Simulation summary

Compound; Symmetry; Case; Functional; Mean high-frequency relative permittivity; Zero-frequency electronic refractive index (directional average)
Rb6OTe2; P-3m1, no. 164; on the lattice of Cs6OTe2; r2SCAN; 3.625; 1.904